First-principles data

DFT (r2SCAN) gives Sn substituting for Ge in Sr3GeO [Pnma] (1 in 8) a cell length a of 7.165 Å, a unit-cell edge length b of 10.13 Å, a c of 7.159 Å, a ⟨d⟩ from the doped site to its 8 NNs of 3.471 Å and a volume change per atom of 0.747 %.